Calculated properties

crystal & case & functional & remark & static relative permittivity ε$_{r}$ (lowest principal value) & intermediate principal static dielectric constant & ε$_{static}$ (largest eigenvalue) \\
\hline
rutile TiO2 with 2 La for Ti and 1 O vacancy in 8 formula units & lowest arrangement found, stress-free, space group P1, the ideal rutile cell's axes a ≤ b, single domain at 0 K and fixed strain & DFT-LDA & the same calculation in r2SCAN+rVV10 missed its lab check; the rutile cell is probably only metastable; the rutile cell is partly reconstructed; undoped rutile TiO2 comes out much too soft & 13.3 & 25.2 & 30.1 \\